According to rev-vdW-DF2, substitutional Ta on the Pt site (Ta(Pt)) in B20 AlPt (sublattice concentration 1/32) has a D(E) averaged from about 0.4 eV below to about 0.4 eV above EF of 0.235 states/eV per atom.